Calculated properties

* In3AlSb3As in R3m, rhombohedral: B3LYP calculated band gap Eg 0.78 eV
* TaV3O8 in Cmmm, orthorhombic, -0.8% (100) biaxial strain: DFT-PBEsol unit cell dimension a 6.507 angstrom, lattice parameter b 6.470 angstrom, c-axis length 5.753 angstrom, density 6.332 g/cm³, ⟨dNN⟩ 1.925 angstrom, shortest Ta–neighbor distance in the first coordination shell 1.975 angstrom
* Sr2MnCoO6 in Fm-3m, -2.4% uniaxial strain along [110]: SevenNet-l3i5 (machine-learned potential) (remark: doubtful) strain-induced change in total energy -8.355 meV/atom, uniaxial stress (tension positive) -0.570 GPa
* ScAl3N4 in Pm-3m, cubic, +1% axial strain in the [110] direction: DFT-PBEsol (remark: without LO-TO splitting) highest-frequency Γ mode without LO–TO splitting 711 cm^-1